First-principles data

Crystal, Space group, Case, Theory, Isotropic surface stress f (tensile positive) [N/m]
tellurium, No. 148, "(02-21) facet, outermost layer Te, subsurface Te", r²SCAN+rVV10, 0.1
RhBi2, No. 14, "(100) facet, outermost layer Bi, subsurface Rh", r²SCAN, 0.5